DFT results

amorphous SiO2 with a surface OH density of 4.1 nm⁻², etch step (*O)2SiCl2 + HF(g) → (*O)SiCl2F + *OH (HF breaking the Si-O back bond; once the site has reacted with 1 HCl), at the Si that starts bonded to O at 1.60, O at 1.61, Cl at 2.02 and Cl at 2.04 Å, whose 1.61 Å bond breaks, 1.45 nm² cell / r²SCAN+rVV10 (remark: not checked against measurements; one patch of a glass that a learned potential made; one site of one small amorphous model; the surface is metastable, as it has a lower form) / pre-reaction adsorption energy (negative = favorable): -0.70 eV / energy of the product state with respect to the non-interacting reactants: -0.75 eV
F-Si(100) surface (2×1, 1 F on each dimer atom), etch step (*Si)SiF3 + H2O(g) → *SiH + SiF3(OH)(g) (H2O breaking the last Si-Si back bond; once the site has reacted with 2 F2), 1.18 nm² cell / RPBE//r²SCAN+rVV10 (remark: not checked against measurements) / pre-reaction adsorption energy (negative = favorable): 0.12 eV